Calculated properties

| formula | case | method | remark | core-level C 1s binding-energy shift (relative to C bonded to H, N and C in gaseous pyridine) [eV] | initial-state part of the C 1s shift (relative to C bonded to H, N and C in gaseous pyridine) [eV] | final-state (screening) part of the C 1s shift (relative to C bonded to H, N and C in gaseous pyridine) [eV] |
|---|---|---|---|---|---|---|
| amorphous InGaZnO4 with 6.9 OH per nm² | C atom (bonded to H, N and C; one of 2 alike) of intact adsorbed pyridine, coverage 0.86 per nm² | r2SCAN ΔSCF on r2SCAN+rVV10 geometries | not checked against measurements; one small patch, and a learned potential made the glass; the surface is metastable, as it has a lower form; a bond of the surface opens | -0.36 | 0.83 | -1.19 |